First-principles data

* orthorhombic FeSc3Y3Sb2 [Amm2, #38]: DFT (PBEsol) electronic density of states near the Fermi level (within about 0.4 eV) 1.001 states/eV per atom